First-principles data

r2SCAN run on Ti2Mo2GeC3 (space group P63/mmc) finished: compression modulus = 244 GPa
G₀W₀@r²SCAN run on Ti12GeW2O32 (space group C2) finished: computed fundamental band gap from G₀W₀ = 2.50 eV
r2SCAN run on Al2Co3Fe (space group P-3m1) finished: shear modulus G = 117 GPa, tensile modulus = 292 GPa
HSE06 run on Li5N3Zn2 (space group R3m) finished: computed minimum direct band gap = 2.04 eV